First-principles data

compound; symmetry; case; theory; remark; result
CaAuBi intermetallic; Cmc21; Cd_Au center, 1 in 8; r2SCAN; -; mean distance from the doped site to its 7 nearest neighbours 3.112 Å
MnFe2Pt2Ni intermetallic; P4/mmm; (110) slab, 3.8 Å film; PBEsol; "not the ground state; doubtful"; surface energy 2.97 J/m²
La5Ir2Sn; Fmmm; Pb substituting for Sn, 1 in 4; MGGAC; -; density of states within about 0.4 eV of the Fermi level 0.943 states/eV per atom
W3VS5Se3; P3m1; v_Se (q = 0) center (site 3 of 3), 36-atom cell; r2SCAN+D3(BJ); -; "density of states within about 0.4 eV of the Fermi level 0.102 states/eV per atom; spin polarisation near the Fermi level -42.27 %; net spin moment of the cell 2.904 μB; largest spin moment on one atom 0.971 μB"
Zr4CoGa intermetallic; P4/mcc; (101) slab, 4.1 Å film; PBEsol; -; surface energy 1.86 J/m²
LaYO3 (lanthanum yttrium oxide); R-3; Sr_Y center, 1 in 6; SOGGA; -; "calculated widest gap near the Fermi level 3.838 eV; calculated gap between filled and empty levels 0.000 eV"
IrCo3Al4; P4/mmm; neutral Al-on-Co antisite (site 3 of 3), 32-atom cell; PBEsol; doubtful: the average over energy may be far from the value at the Fermi level itself, and can even change the other way; density of states within about 0.4 eV of the Fermi level 0.441 states/eV per atom
Pt3Pd2Zn4 intermetallic; P-3m1; (11-20) slab, 8.5 Å film; r2SCAN; -; work function 4.88 eV